| Compound | Space group | System | Method | Remark | Result |
|---|---|---|---|---|---|
| CrNiN₂ | I4̄2d, no. 122 | - | HSE03 | doubtful | largest single-site spin moment (m_max) 1.984 μ_B |
| Co₃Se₄O₁₀Cl₂ | C2/m, no. 12 | - | PBEsol+SOC | - | largest single-site spin moment (m_max) 2.549 μ_B; max. abs. orbital moment on a single atom 0.306 μ_B |
| LiCrSe₂ (112̄0) surface | R3̄m, no. 166 | 3.7 Å film | HSE06 hybrid DFT | - | largest single-site spin moment (m_max) 3.348 μ_B |
| Gd₃YO₆ | R3̄, no. 148 | - | r2SCAN meta-GGA | - | largest single-site spin moment (m_max) 6.912 μ_B |
| K₂OsBr₆ (001) surface | C2/m, no. 12 | 17.8 Å film | HSE12 | - | largest single-site spin moment (m_max) 1.517 μ_B |
| KMnF₃ | - | (100) film, about 9 Å thick | DFT (PBEsol) | not the ground state | largest single-site spin moment (m_max) 4.338 μ_B |
| LiCrGe2O6 | C2/c | (001) surface, 5.1 Å film | DFT (PBEsol) | - | largest single-site spin moment (m_max) 2.334 μ_B |
| Cs₂CrF₆ (110) surface | Fm3̄m, no. 225 | 12.6 Å film | r2SCAN meta-GGA | - | largest single-site spin moment (m_max) 1.711 μ_B |
| K₂MgCl₂I₂ | I4/mmm, no. 139 | neutral missing magnesium atom (v_Mg), 35-atom cell | HSE06 hybrid DFT | doubtful: differences from other cells or methods may come from unequal k-meshes, smearings or other settings | largest single-site spin moment (m_max) 0.466 μ_B |
| NiVO₄ | C2/m, no. 12 | - | HISS | - | largest single-site spin moment (m_max) 0.916 μ_B |
| MoPd₆Al | P4/mmm, no. 123 | - | DFT-LDA | doubtful: the smearing may have much effect on the result | largest single-site spin moment (m_max) 0.000 μ_B |
| SrPuO₄ (112̄0) surface | R3̄m, no. 166 | 5.8 Å film | LDA+U | - | largest single-site spin moment (m_max) 2.816 μ_B |